First-principles data

With DD-RSH-CAM, we obtain for Al<sub>2</sub>CN<sub>2</sub>O<sub>2</sub> [P6<sub>3</sub>/mmc] a computed lowest direct bandgap of 6.657 eV. Calculations on seleninyl fluoride (SeOF<sub>2</sub>) [Pca2<sub>1</sub>] with r2SCAN+D3(BJ) yield a computed lowest direct bandgap of 4.567 eV. Calculations on KCaScF<sub>6</sub> [P-6] with DD-RSH-CAM yield a computed lowest direct bandgap of 13.08 eV. Calculations on MgCd<sub>2</sub>ZnS<sub>4</sub> [P3m1] with HSE06 yield a computed lowest direct bandgap of 2.624 eV. With evGW0@r2SCAN, we obtain for CsCdTlF4 [I4mm] (keeping the CsMgTlF4 lattice) a computed lowest direct bandgap of 6.649 eV. With PBE0-1/3, we obtain for LaLiSTe [R-3m] a computed lowest direct bandgap of 4.529 eV. Calculations on CdIn2SiN4 [I-42m] (at 5 GPa) with HSE06 yield a computed lowest direct bandgap of 2.153 eV. Calculations on Th3P4-type zirconium(IV) nitride with GW (G0W0 from r2SCAN) yield a computed lowest direct bandgap of 1.163 eV. Experimentally, it has a band gap of 1.6 eV (cubic (c-Zr3N4)). With TASK, we obtain for In<sub>2</sub>CS [P-4m2] a computed lowest direct bandgap of 1.209 eV. Calculations on YInGe<sub>2</sub>O<sub>7</sub> [C2] (under biaxial strain of +1% in the (001) plane) with vdW-DF-C09 yield a computed lowest direct bandgap of 2.798 eV. Calculations on Ba3ZnN2O [P4/mmm] with GW (G0W0 from HSE06) yield a computed lowest direct bandgap of 1.545 eV. Calculations on aluminum niobate (AlNbO<sub>4</sub>) [C2/c] with MN12-SX yield a computed lowest direct bandgap of 4.864 eV. Calculations on Ti4Pt4In2BiSb [I-4] (+4.5% uniaxial strain along [110], other dimensions held) with mBEEF yield a computed lowest direct bandgap of 0.755 eV. With HSE12s+SOC, we obtain for Cu<sub>2</sub>ZnHfS<sub>4</sub> [I-42m] a computed lowest direct bandgap of 2.527 eV. Calculations on Mg2CdZnO4 [P-4m2] (at 4 GPa) with GW (G0W0 from r2SCAN) yield a computed lowest direct bandgap of 3.350 eV. Calculations on Ge<sub>2</sub>In<sub>2</sub>STe<sub>4</sub> [P-3m1] (at the lattice parameters of Sn<sub>2</sub>In<sub>2</sub>STe<sub>4</sub>) with HSE06 yield a computed lowest direct bandgap of 0.669 eV. Calculations on Rb2Au2HfS4 [C222] with HSE06 yield a computed lowest direct bandgap of 2.274 eV. Calculations on ordered Sn<sub>0.5</sub>Ge<sub>0.5</sub> [P3m1] (under biaxial strain of +1.5% in the (11-20) plane) with HSE06 yield a computed lowest direct bandgap of 0.218 eV. With HSE06, we obtain for Al<sub>3</sub>As<sub>2</sub>Bi [Imm2] a computed lowest direct bandgap of 1.304 eV. With PBEsol, we obtain for zinc peroxide (ZnO<sub>2</sub>) [Pa-3] (under biaxial strain of +3% in the (001) plane) a computed lowest direct bandgap of 2.247 eV. With WC, we obtain for ordered Ge<sub>0.5</sub>Si<sub>0.5</sub>C [P-4m2] a computed lowest direct bandgap of 1.794 eV. With HSE06, we obtain for Cs<sub>2</sub>La<sub>2</sub>SSe<sub>3</sub> [P3m1] (under biaxial strain of +0.75% in the (0001) plane) a computed lowest direct bandgap of 3.417 eV. With HSE06, we obtain for Cd3ZnSe3Te [Cm] (-0.75% uniaxial strain along [100]) a computed lowest direct bandgap of 1.354 eV, an energy relative to the unstrained structure of 0.258 meV atom⁻¹ and a stress along the uniaxial loading direction (positive for tension) of -0.378 GPa. Calculations on TiAs<sub>2</sub>S<sub>6</sub> [R3] (under biaxial strain of -0.75% in the (0001) plane) with r2SCAN+D3(BJ) yield a computed lowest direct bandgap of 1.472 eV.